Within r2SCAN-D4 on a saddle from the learned potential OrbMol-v2, the gas-phase formation of Ir(SiH3)(CO)3 and SiH3Cl from IrCl(CO)3 and Si2H6 by silylation (remark: not checked against measurements; DFT didn't confirm this saddle) is found to have a singlet transition-state energy without ZPE relative to the free reactants of 39.1 kJ/mol. Within PW6B95-D3(BJ) on a saddle from the learned potential OrbMol-v2, the gas-phase oxidative addition MoCp2 + H2 → MoH2Cp2 (remark: not checked against measurements; DFT didn't confirm this saddle) is found to have a singlet transition-state energy without ZPE relative to the free reactants of 28.6 kJ/mol. the oxidative addition MoCl4(g) + H2(g) → MoH2Cl4(g) was studied in PBE0-D3(BJ) on a saddle from the learned potential OrbMol-v2 (remark: not checked against measurements; DFT didn't confirm this saddle), where its transition-state electronic energy relative to the separated reactants (triplet path) equals 252.6 kJ/mol. Within r2SCAN-D4 on a saddle from the learned potential OrbMol-v2, the gas-phase ligand exchange IrCp(CO)2 + AlH3 → IrH(CO)2 + AlH2Cp (remark: not checked against measurements; DFT didn't confirm this saddle) is found to have a relative electronic energy of the singlet TS for step 2 of 2 (separated reactants taken as zero) of -60.2 kJ/mol. the reaction of TiBr4 with HCOOH to form Ti(HCOO)Br3 and HBr in the gas phase was studied in ωB97M-V on a saddle from the learned potential OrbMol-v2 (remark: not checked against measurements; DFT didn't confirm this saddle), where its singlet transition-state energy without ZPE relative to the free reactants equals 27.5 kJ/mol. Within ωB97M-V on a saddle from the learned potential OrbMol-v2, the homogeneous gas reaction in which RhCl(CO)2 and Si2H6 swap ligands to yield RhH(CO)2 and SiH3SiH2Cl (remark: not checked against measurements; DFT didn't confirm this saddle) is found to have a relative electronic energy of the singlet TS for step 1 of 2 (separated reactants taken as zero) of -81.6 kJ/mol. the gas-phase silylation RhCl(CO)2 + SiHCl3 → Rh(SiCl3)(CO)2 + HCl was studied in PBE0-D3(BJ) on a saddle from the learned potential OrbMol-v2 (remark: not checked against measurements; DFT didn't confirm this saddle), where its singlet transition-state energy without ZPE relative to the free reactants equals 109.8 kJ/mol. Within r2SCAN-D4 on a saddle from the learned potential OrbMol-v2, the gas-phase oxidative addition Cu(hfac) + H2 → CuH2(hfac) (hfac: hexafluoroacetylacetonate) (remark: not checked against measurements; DFT didn't confirm this saddle) is found to have a transition-state electronic energy relative to the separated reactants (triplet path, step 2 of 2) of 233.1 kJ/mol. Within PW6B95-D3(BJ) on a saddle from the learned potential OrbMol-v2, the vapor-phase conversion of SiH2Cl2 and OH into SiHCl2 and H2O by an abstraction mechanism (remark: not checked against measurements; DFT didn't confirm this saddle) is found to have a ΔE_el(TS) vs. isolated reactants for the S = 1/2 path of -8.8 kJ/mol. the gas-phase ligand exchange SiH(N(CH3)2)3 + Al(CH3)3 → Si(CH3)(N(CH3)2)3 + AlH(CH3)2 was studied in r2SCAN-D4 on a saddle from the learned potential OrbMol-v2 (remark: not checked against measurements; DFT didn't confirm this saddle), where its singlet transition-state energy without ZPE relative to the free reactants equals 39.4 kJ/mol. Within PBE0-D3(BJ) on a saddle from the learned potential OrbMol-v2, the gas-phase ligand exchange Pt(CH3)2(cod) + AlH3 → PtH(CH3)(cod) + AlH2(CH3) (cod: 1,5-cyclooctadiene) (remark: not checked against measurements; DFT didn't confirm this saddle) is found to have a relative electronic energy of the singlet TS for step 2 of 2 (separated reactants taken as zero) of -93.3 kJ/mol. Within PW6B95-D3(BJ) on a saddle from the learned potential OrbMol-v2, the gas-phase formation of Ir(SiH3)(CO)3 and CH3CHCH2 from Ir(CH2CHCH2)(CO)3 and SiH4 by silylation (remark: not checked against measurements; DFT didn't confirm this saddle) is found to have a relative electronic energy of the singlet TS for step 1 of 2 (separated reactants taken as zero) of 40.4 kJ/mol. Within PBE0-D3(BJ) on a saddle from the learned potential OrbMol-v2, the addition reaction MoO2Cl2 + CH4 → Mo(CH3O)(OH)Cl2 in the gas phase (remark: not checked against measurements; DFT didn't confirm this saddle) is found to have a singlet transition-state energy without ZPE relative to the free reactants of 308.7 kJ/mol. the oxidative addition NiCl2(g) + HCl(g) → NiHCl3(g) was studied in r2SCAN-D4 on a saddle from the learned potential OrbMol-v2 (remark: not checked against measurements; DFT didn't confirm this saddle), where its transition-state electronic energy relative to the separated reactants (triplet path) equals 173.1 kJ/mol. the gas-phase insertion pathway from TiF4 + SiF2 to Ti(SiF3)F3 was studied in PBE0-D3(BJ) on a saddle from the learned potential OrbMol-v2 (remark: not checked against measurements; DFT didn't confirm this saddle), where its singlet transition-state energy without ZPE relative to the free reactants equals 1.4 kJ/mol. the gas-phase protolysis Ru(C2H5)Cp(CO)2 + HCOOH → Ru(HCOO)Cp(CO)2 + C2H6 was studied in r2SCAN-D4 on a saddle from the learned potential OrbMol-v2 (remark: not checked against measurements; DFT didn't confirm this saddle), where its relative electronic energy of the singlet TS for step 2 of 2 (separated reactants taken as zero) equals 107.2 kJ/mol. Within PBE0-D3(BJ) on a saddle from the learned potential OrbMol-v2, the gas-phase ligand exchange NbCl5 + Al(N(CH3)2)3 → Nb(N(CH3)2)Cl4 + Al(N(CH3)2)2Cl (remark: not checked against measurements; DFT didn't confirm this saddle) is found to have a relative electronic energy of the singlet TS for step 2 of 2 (separated reactants taken as zero) of -91.0 kJ/mol. the gas-phase oxidative addition CoCp(CO) + CH4 → CoH(CH3)Cp(CO) was studied in ωB97M-V on a saddle from the learned potential OrbMol-v2 (remark: not checked against measurements; DFT didn't confirm this saddle), where its transition-state electronic energy relative to the separated reactants (triplet path) equals 170.9 kJ/mol. Within PW6B95-D3(BJ) on a saddle from the learned potential OrbMol-v2, the gas-phase formation of Ta(SiH3)Br4 and SiH3Br from TaBr5 and Si2H6 by silylation (remark: not checked against measurements; DFT didn't confirm this saddle) is found to have a singlet transition-state energy without ZPE relative to the free reactants of 102.3 kJ/mol. the conversion of Rh(acac)(CO) to RhH(acac)Cl(CO) by vapor-phase oxidative addition of HCl (acac: acetylacetonate) was studied in ωB97M-V on a saddle from the learned potential OrbMol-v2 (remark: not checked against measurements; DFT didn't confirm this saddle), where its relative electronic energy of the singlet TS for step 2 of 2 (separated reactants taken as zero) equals -73.5 kJ/mol. Within r2SCAN-D4 on a saddle from the learned potential OrbMol-v2, the oxidative addition NiCl2(g) + NH3(g) → NiH(NH2)Cl2(g) (remark: not checked against measurements; DFT didn't confirm this saddle) is found to have a transition-state electronic energy relative to the separated reactants (triplet path) of 169.7 kJ/mol. the gas-phase formation of Mo(SiH3)Cl3 and SiH3Cl from MoCl4 and Si2H6 by silylation was studied in PBE0-D3(BJ) on a saddle from the learned potential OrbMol-v2 (remark: not checked against measurements; DFT didn't confirm this saddle), where its transition-state electronic energy relative to the separated reactants (triplet path) equals 88.4 kJ/mol. Within r2SCAN-D4 on a saddle from the learned potential OrbMol-v2, the addition reaction RuO4 + BH3 → RuH(O)3(BH2O) in the gas phase (remark: not checked against measurements; DFT didn't confirm this saddle) is found to have a relative electronic energy of the singlet TS for step 1 of 2 (separated reactants taken as zero) of -53.7 kJ/mol. Within PW6B95-D3(BJ) on a saddle from the learned potential OrbMol-v2, the homogeneous gas reaction in which RhCl3 and Si2H6 swap ligands to yield RhHCl2 and SiH3SiH2Cl (remark: not checked against measurements; DFT didn't confirm this saddle; a ground state's spin is unsure) is found to have a singlet transition-state energy without ZPE relative to the free reactants of -134.4 kJ/mol.